First-principles data

r2SCAN on PBEsol geometries gives a random distribution of Si on the Zr sublattice of orthorhombic zirconium monosilicide (space group Cmcm, orthorhombic) (6.2 defects per 100 lattice sites, i.e. 12% of the Zr sublattice) (remark: many defects may have changed form on relaxing; not fully relaxed) a g(EF), electronic density of states per atom at the Fermi level of 0.35 states/(eV atom). HSE06 on r2SCAN geometries gives a Ga atom (bonded to 5 O; 3.86 Å from the defect) at interstitial H (charge +1; as a hydroxyl; nearest metals Ga at 2.4 Å, Zn at 2.5 Å, Zn at 2.6 Å, Ga at 2.8 Å and Zn at 3.1 Å) in amorphous Ga-Zn-O with Ga:Zn = 1:2 (remark: such values missed their lab check; a learned potential made the glass) a ⁷¹Ga C_Q of -11.9 MHz. PBE0-D3(BJ) gives the gas-phase reaction Cu(acac)(PEt3) → Cu(acac) + PEt3 (acac: acetylacetonato) (remark: this method missed its lab check) a bond dissociation enthalpy (BDE) at 298 K of 189.1 kJ/mol and an entropy of reaction at 298 K and 1 bar of 160 J/(mol K). rev-vdW-DF2 predicts that the O-precovered (12.1 atoms/nm²) Si termination of tetragonal MoSi₂(112) with one I adatom added (surface cell area 1.24 nm²) (remark: the surface itself rearranges; the layer has a lower arrangement that the search missed; may include a further rebuilding of the surface) has a shortest I–Si bond length between adsorbate and surface of 2.49 Å. rev-vdW-DF2 predicts that cyclo-[CH₂CH₂CH₂CH₂CH] on Al-terminated Al₃Ti(110) has a total net Bader charge summed over the adsorbate atoms of -0.72 e, an adsorption-induced work function shift Δφ for a surface area of 1.4 nm² per adsorbate of -0.03 eV and a largest harmonic frequency of the adsorbed species of 2991 1/cm. r2SCAN on r2SCAN+rVV10 geometries predicts that an unsupported (011) nanosheet comprising 8 cationic layers of orthorhombic Pca21-HfO₂ (polar axis along c, 4 H₂O adsorbed on each surface and 1 H⁺ transferred from the positive to the negative surface per 37 Å² cell) (remark: not checked against measurements; rough, as the bare film leaves this phase) has a H₂O adsorption energy per cell relative to the bare film (negative = favorable) of -9.028 eV. r2SCAN+rVV10 gives the reaction C2F3O2* + H2 → CF3COOH + H* at a full inhibitor layer of CF3COOH (bound by CF3COOH + OH* → C2O2F3* + H2O; 3.6 per nm²) on amorphous Al₂O₃ surface bearing 7.2 OH groups per nm² (1.11 nm² supercell) (remark: this method missed its lab check on layers' densities and losses; one patch of a glass that a learned potential made; the slab has a lower form) a surface reaction barrier starting from the adsorbed state of 1.95 eV, a transition-state level, with the zero of energy at the separated reactants of 1.80 eV, an energy change of reaction from isolated reactants to adsorbed products of 1.23 eV, an overall reaction energy, separated reactants to separated products of 2.17 eV and a gaseous product desorption energy of 0.93 eV. HISS gives Sn on Ga's site with added H near the interface of amorphous Al2O3 on amorphous InGa3Zn2O8 (0.7 Å into the amorphous InGa3Zn2O8 from interface 1) (remark: one site in one model; shallow levels aren't counted) a most stable defect charge state with the Fermi energy at the amorphous InGa₃Zn₂O₈ valence-band edge of 2 e and a stable charge state with the Fermi level at the conduction band minimum of a-InGa₃Zn₂O₈ of 0.00 e. scalar-relativistic Hartree-Fock predicts that an isolated system of one neutral sulfur atom and one neutral tin atom (lowest state found, impact parameter b = 0, vs. Ecm) (remark: not checked against measurements) has a minimum interatomic separation R_min in a collision at 1 eV of 1.796 Å, a minimum interatomic separation R_min in a collision at 3 eV of 1.724 Å, a minimum interatomic separation R_min in a collision at 10 eV of 1.573 Å, a minimum interatomic separation R_min in a collision at 30 eV of 1.357 Å, a minimum interatomic separation R_min in a collision at 100 eV of 1.061 Å and a minimum interatomic separation R_min in a collision at 300 eV of 0.812 Å. r2SCAN + Boltzmann transport gives fcc Cu(110) with 7.4 N atoms per nm², deposited at random and annealed (mean of 2 samples, 108 Å² surface cell) (remark: this method missed its lab check) a 1 - p (0 for a specular surface) of 0.852, a Δρ·d per surface, thick-film limit, averaged over current directions of 11.21 μΩ cm nm, a (ρ_film − ρ0)·t/2 for a thick film with two identical surfaces, j ∥ [1-10] of 11.96 μΩ cm nm and a (ρ_film − ρ0)·t/2 for a thick film with two identical surfaces, j ∥ [001] of 10.45 μΩ cm nm. r2SCAN predicts that the jump of one host Al atom into a neighboring Al vacancy in Al3Sc (space group Pm-3m) (2.89 Å jump with fractional vector 0.5, 0.5, 0) (remark: not checked against measurements) has a migration energy Em of 1.04 eV. HSE06 + Boltzmann transport with a constant mean free path predicts that orthorhombic ZrGa₂ (space group Cmmm, orthorhombic) (crystal structure from r2SCAN, cell edges a, c, b in order of increasing length) (remark: the same calculation in r2SCAN missed its lab check; a component's sign depends on the scattering that is assumed) has an ordinary RH at 295 K (H ∥ a, low-field limit, negative if electron-like) of 1.63 ×10⁻¹⁰ m³/C, a 295 K ordinary Hall coeff. (low field, B along b, − for electrons, + for holes) of 7.11 ×10⁻¹⁰ m³/C, a 295 K low-field ordinary Hall coefficient (B along c, electrons negative, holes positive) of 3.66 ×10⁻¹⁰ m³/C and an ordinary ⟨RH⟩ (295 K, B → 0, orientation average) of 4.13 ×10⁻¹⁰ m³/C. r2SCAN gives F on the As site in ZB gallium arsenide (net charge +2 e) an average partial charge from Bader analysis of 2 arsenic atoms 4.1 Å away from the defect center of -0.65 e, a net atomic charge from Bader analysis for one Ga atom 4.6 Å from the center of the defect of 0.68 e and an average partial charge from Bader analysis of 2 arsenic atoms 4.7 Å away from the defect center of -0.65 e. ωB97X-D3(BJ) predicts that gaseous C2F3Br⁻ (doublet, anion of: bromotrifluoroethylene) has a highest fluorine atomic spin population (Hirshfeld) of 0.06, a lowest Hirshfeld spin population (Nα − Nβ) on one C atom of 0.02, a highest carbon atomic spin population (Hirshfeld) of 0.49 and a spin population (Hirshfeld) of the bromine atom of 0.42. ωB97M-V//ωB97X-D3(BJ) gives dissociative electron ionisation of an isolated PHBr molecule into PH⁺, atomic bromine and 2 outgoing electrons (remark: not checked against measurements) a thermochemical threshold at 0 K of 12.69 eV. r2SCAN+rVV10 gives the reaction Li* + CO(g) → Li(CO)* at a top Li atom (originally bonded to 5 F) on (100) surface of LiF (1.18 nm² surface cell) (remark: not checked against measurements) a ΔE of ligand uptake of -0.16 eV.